First-principles data

At the r2SCAN+D3(BJ) level, KLiTe (No. 129) (under biaxial strain of -1.5% in the (001) plane) shows an E(ε) − E(0) of 1.775 meV per atom and a ⟨σ_∥⟩ (tension positive) of -0.647 GPa.
According to PBE, Cd5HgS2Se4 (No. 156) (under biaxial strain of +1.6% in the (0001) plane) has an E(ε) − E(0) of 3.527 meV per atom and a ⟨σ_∥⟩ (tension positive) of 1.228 GPa.